Computed values

amorphous InGaZnO4 of low density (5.53 g/cm³), Zn atom (bonded to 5 O at 1.94 to 2.18 Å), defect-free, quenched sample 5 by LAK on r²SCAN geometries (remark: such values missed their lab check; a learned potential made the glass; the sign means little, as η is near 1) => electric quadrupole interaction constant C_Q(⁶⁷Zn) -19.0 MHz
otherwise H-covered Si(001)-2×1 with rebonded SB steps, reaction CH3* + H* → CH4(g) (recombinative desorption) at the two atoms of the upper terrace's last dimer (Si-CH3 and Ge-H), 4.73 nm² cell by r²SCAN+rVV10 (remark: not checked against measurements) => E_rxn to fully separated products 1.56 eV, energy of reaction to the adsorbed products (desorption not included) 1.40 eV, E_des of the gaseous product 0.16 eV